When P on S's site in Hf2N2S (Immm) is calculated with r²SCAN with HSE06 band edges, the (+1/0) level relative to the valence band maximum is 0.59 eV, the (+1/0) level's depth below the conduction band minimum is 2.61 eV, the (0/-1) level relative to the valence band maximum is 0.79 eV and the (0/-1) level's depth below the conduction band minimum is 2.41 eV.
We ran HSE06 on the (110) surface of Mg2CdTeSe2 (Cmc21) (ending in MgSe over CdTe, from the bulk band edges) and found that its E_vac − E_CBM is 3.8 eV.